At the r²SCAN level, Sr$_{3}$Al$_{2}$SbO$_{9}$ (P$\bar{3}$m1) shows an aluminum 3p occupation number per atom of 0.7, a normalized first moment of the occupied Al 3p projected density of states about E$_{F}$ of -4.05 eV, an antimony 5s occupation number per atom of 0.6, a normalized first moment of the occupied Sb 5s projected density of states about E$_{F}$ of -8.54 eV, an antimony 5p occupation number per atom of 1.1 and a normalized first moment of the occupied Sb 5p projected density of states about E$_{F}$ of -5.17 eV. At the r²SCAN level, Sr2PdCu4Sb3 (P-4m2) shows an antimony 5p occupation number per atom of 4.3 and a normalized first moment of the occupied Sb 5p projected density of states about E$_{F}$ of -3.13 eV. According to r²SCAN, BaCu$_{2}$Al$_{2}$ (I4/mmm) has a barium 5p occupation number per atom of 6.0, a normalized first moment of the occupied Ba 5p projected density of states about E$_{F}$ of -13.42 eV, a copper 3d occupation number per atom of 9.8, a normalized first moment of the occupied Cu 3d projected density of states about E$_{F}$ of -3.27 eV, an aluminum 3p occupation number per atom of 2.6 and a normalized first moment of the occupied Al 3p projected density of states about E$_{F}$ of -2.78 eV. At the r²SCAN level, ordered CoGa$_{0.5}$Al$_{0.5}$ (P4/mmm) shows an aluminum 3p occupation number per atom of 2.3 and a normalized first moment of the occupied Al 3p projected density of states about E$_{F}$ of -4.69 eV. According to r²SCAN, CaGeAs (P4/nmm) has a germanium 4s occupation number per atom of 1.6, a normalized first moment of the occupied Ge 4s projected density of states about E$_{F}$ of -8.21 eV, a germanium 4p occupation number per atom of 2.6, an arsenic 4s occupation number per atom of 1.7, a normalized first moment of the occupied As 4s projected density of states about E$_{F}$ of -10.55 eV and an arsenic 4p occupation number per atom of 4.4. At the r²SCAN level, Ba2NiIr3Sn4 (P-4m2) shows a tin 5s occupation number per atom of 1.5, a normalized first moment of the occupied Sn 5s projected density of states about E$_{F}$ of -7.73 eV, a tin 5p occupation number per atom of 2.9 and a normalized first moment of the occupied Sn 5p projected density of states about E$_{F}$ of -3.16 eV. At the r²SCAN level, Ti$_{5}$NbBi$_{2}$ (P$\bar{4}$m2) shows a bismuth 6p occupation number per atom of 3.7 and a normalized first moment of the occupied Bi 6p projected density of states about E$_{F}$ of -4.08 eV. At the r²SCAN level, LaPd$_{3}$Ga$_{2}$ (P6/mmm) shows a gallium 4s occupation number per atom of 1.1, a normalized first moment of the occupied Ga 4s projected density of states about E$_{F}$ of -7.14 eV, a gallium 4p occupation number per atom of 2.1 and a normalized first moment of the occupied Ga 4p projected density of states about E$_{F}$ of -3.42 eV. At the r²SCAN level, SmNiSb$_{2}$ (P4/nmm) shows a samarium 5d occupation number per atom of 2.3, a normalized first moment of the occupied Sm 5d projected density of states about E$_{F}$ of -2.70 eV, a nickel 3d occupation number per atom of 9.0, a normalized first moment of the occupied Ni 3d projected density of states about E$_{F}$ of -1.78 eV, an antimony 5s occupation number per atom of 1.6 and a normalized first moment of the occupied Sb 5s projected density of states about E$_{F}$ of -9.71 eV. According to r²SCAN+rVV10, La$_{6}$RhSe$_{5}$ (C2/m) has a selenium 4p occupation number per atom of 4.5 and a normalized first moment of the occupied Se 4p projected density of states about E$_{F}$ of -4.17 eV. At the r²SCAN level, CaPd$_{4}$P$_{3}$ (P4/mmm) shows a palladium 4d occupation number per atom of 9.2, a normalized first moment of the occupied Pd 4d projected density of states about E$_{F}$ of -3.66 eV, a phosphorus 3p occupation number per atom of 3.7 and a normalized first moment of the occupied P 3p projected density of states about E$_{F}$ of -4.82 eV. According to r²SCAN, Ba$_{2}$Ag$_{3}$InAl$_{4}$ (P$\bar{4}$m2) has a barium 5p occupation number per atom of 6.0, a normalized first moment of the occupied Ba 5p projected density of states about E$_{F}$ of -13.38 eV, a silver 4d occupation number per atom of 9.8, a normalized first moment of the occupied Ag 4d projected density of states about E$_{F}$ of -5.22 eV, an indium 5s occupation number per atom of 1.1 and a normalized first moment of the occupied In 5s projected density of states about E$_{F}$ of -5.91 eV. At the r²SCAN level, WIrZn (P4/nmm) shows a tungsten 5d occupation number per atom of 4.9, a normalized first moment of the occupied W 5d projected density of states about E$_{F}$ of -2.83 eV, an iridium 5d occupation number per atom of 8.1, a normalized first moment of the occupied Ir 5d projected density of states about E$_{F}$ of -3.26 eV, a zinc 3d occupation number per atom of 10 and a normalized first moment of the occupied Zn 3d projected density of states about E$_{F}$ of -7.62 eV. According to r²SCAN, EuZrF$_{7}$ (P2$_{1}$) has a fluorine 2p occupation number per atom of 5.5 and a centroid of the occupied F 2p PDOS (E$_{VBM}$ = 0) of -2.62 eV. At the r²SCAN level, NiRuZnGe (Pmmm) shows a nickel 3d occupation number per atom of 9.0, a normalized first moment of the occupied Ni 3d projected density of states about E$_{F}$ of -2.17 eV, a ruthenium 4d occupation number per atom of 7.7, a normalized first moment of the occupied Ru 4d projected density of states about E$_{F}$ of -2.91 eV, a zinc 3d occupation number per atom of 10 and a normalized first moment of the occupied Zn 3d projected density of states about E$_{F}$ of -7.75 eV. At the r²SCAN+rVV10 level, ZrAt$_{2}$ (P2$_{1}$/m) shows a zirconium 4d occupation number per atom of 3.2, a centroid of the occupied Zr 4d PDOS (E$_{VBM}$ = 0) of -1.98 eV, an astatine 6p occupation number per atom of 5.1 and a centroid of the occupied At 6p PDOS (E$_{VBM}$ = 0) of -3.88 eV. According to r²SCAN, Mn$_{2}$Co$_{2}$RhPtAl$_{2}$ (P$\bar{4}$m2) has a manganese 3d occupation number per atom of 5.6, a normalized first moment of the occupied Mn 3d projected density of states about E$_{F}$ of -2.33 eV, a cobalt 3d occupation number per atom of 7.9, a normalized first moment of the occupied Co 3d projected density of states about E$_{F}$ of -1.63 eV, a rhodium 4d occupation number per atom of 8.5 and a normalized first moment of the occupied Rh 4d projected density of states about E$_{F}$ of -2.91 eV. At the r²SCAN level, Pd4Cu3As2 (P-3m1) shows an arsenic 4p occupation number per atom of 3.5 and a normalized first moment of the occupied As 4p projected density of states about E$_{F}$ of -4.91 eV. At the r²SCAN+rVV10 level, Rb2AuVSe4 (Fddd) shows a rubidium 4p occupation number per atom of 6.0, a centroid of the occupied Rb 4p PDOS (E$_{VBM}$ = 0) of -10.86 eV, a gold 5d occupation number per atom of 9.5, a centroid of the occupied Au 5d PDOS (E$_{VBM}$ = 0) of -3.91 eV, a vanadium 3d occupation number per atom of 3.8 and a centroid of the occupied V 3d PDOS (E$_{VBM}$ = 0) of -2.39 eV. According to r²SCAN, La$_{3}$RuAg (P$\bar{1}$) has a silver 4d occupation number per atom of 9.8 and a normalized first moment of the occupied Ag 4d projected density of states about E$_{F}$ of -4.89 eV. According to r²SCAN, La$_{2}$Ni$_{4}$Al$_{3}$ (Cmce) has an aluminum 3p occupation number per atom of 2.2 and a normalized first moment of the occupied Al 3p projected density of states about E$_{F}$ of -2.91 eV. At the r²SCAN level, Nb$_{4}$NiP (P4/mcc) shows a niobium 4d occupation number per atom of 4.3, a normalized first moment of the occupied Nb 4d projected density of states about E$_{F}$ of -2.23 eV, a nickel 3d occupation number per atom of 8.7, a normalized first moment of the occupied Ni 3d projected density of states about E$_{F}$ of -2.73 eV, a phosphorus 3p occupation number per atom of 3.4 and a normalized first moment of the occupied P 3p projected density of states about E$_{F}$ of -5.27 eV. At the r²SCAN level, Ti$_{3}$PdC (I4/mcm) shows a titanium 3d occupation number per atom of 2.8, a normalized first moment of the occupied Ti 3d projected density of states about E$_{F}$ of -2.13 eV, a palladium 4d occupation number per atom of 9.1, a normalized first moment of the occupied Pd 4d projected density of states about E$_{F}$ of -3.77 eV, a carbon 2p occupation number per atom of 3.5 and a normalized first moment of the occupied C 2p projected density of states about E$_{F}$ of -3.60 eV. At the r²SCAN+rVV10 level, orthorhombic silicon diarsenide shows a silicon 3p occupation number per atom of 2.5, an arsenic 4s occupation number per atom of 1.7, a centroid of the occupied As 4s PDOS (E$_{VBM}$ = 0) of -10.48 eV, an arsenic 4p occupation number per atom of 3.4 and a centroid of the occupied As 4p PDOS (E$_{VBM}$ = 0) of -3.22 eV. According to r²SCAN, SrPd$_{2}$Ge (Pmmn) has a palladium 4d occupation number per atom of 9.4, a normalized first moment of the occupied Pd 4d projected density of states about E$_{F}$ of -3.36 eV, a germanium 4s occupation number per atom of 1.5, a normalized first moment of the occupied Ge 4s projected density of states about E$_{F}$ of -9.07 eV, a germanium 4p occupation number per atom of 3.2 and a normalized first moment of the occupied Ge 4p projected density of states about E$_{F}$ of -3.21 eV. According to r²SCAN, NdCuOSe (P4/nmm) has a selenium 4p occupation number per atom of 4.9 and a centroid of the occupied Se 4p PDOS (E$_{VBM}$ = 0) of -3.64 eV. At the r²SCAN level, Mg$_{2}$AuBi (P4/mmm) shows a gold 5d occupation number per atom of 9.8, a normalized first moment of the occupied Au 5d projected density of states about E$_{F}$ of -5.17 eV, a bismuth 6s occupation number per atom of 1.9, a normalized first moment of the occupied Bi 6s projected density of states about E$_{F}$ of -11.17 eV, a bismuth 6p occupation number per atom of 3.9 and a normalized first moment of the occupied Bi 6p projected density of states about E$_{F}$ of -3.11 eV. According to r²SCAN+rVV10, Rb2Co3Se4 (Fmmm) has a rubidium 4p occupation number per atom of 6.0, a centroid of the occupied Rb 4p PDOS (E$_{VBM}$ = 0) of -11.40 eV, a cobalt 3d occupation number per atom of 7.8, a centroid of the occupied Co 3d PDOS (E$_{VBM}$ = 0) of -1.32 eV, a selenium 4p occupation number per atom of 4.7 and a centroid of the occupied Se 4p PDOS (E$_{VBM}$ = 0) of -3.39 eV. At the r²SCAN level, Cu$_{2}$Si (C2/m) shows a copper 3d occupation number per atom of 9.7, a normalized first moment of the occupied Cu 3d projected density of states about E$_{F}$ of -3.67 eV, a silicon 3p occupation number per atom of 3.2 and a normalized first moment of the occupied Si 3p projected density of states about E$_{F}$ of -4.67 eV. According to r²SCAN, Ca$_{4}$RuN$_{4}$ (P$\bar{1}$) has a ruthenium 4d occupation number per atom of 6.3, a centroid of the occupied Ru 4d PDOS (E$_{VBM}$ = 0) of -3.98 eV, a nitrogen 2p occupation number per atom of 4.5 and a centroid of the occupied N 2p PDOS (E$_{VBM}$ = 0) of -3.47 eV. At the r²SCAN+rVV10 level, C$_{15}$H$_{18}$Br$_{3}$ClO$_{3}$ (C2) shows a carbon 2p occupation number per atom of 2.7, a centroid of the occupied C 2p PDOS (E$_{VBM}$ = 0) of -4.86 eV, a hydrogen 1s occupation number per atom of 0.7, a centroid of the occupied H 1s PDOS (E$_{VBM}$ = 0) of -5.17 eV, an oxygen 2p occupation number per atom of 4.5 and a centroid of the occupied O 2p PDOS (E$_{VBM}$ = 0) of -3.53 eV. According to r²SCAN, LaWN$_{3}$ (lanthanum tungsten nitride) (C2/c) has a nitrogen 2p occupation number per atom of 4.0 and a centroid of the occupied N 2p PDOS (E$_{VBM}$ = 0) of -2.04 eV.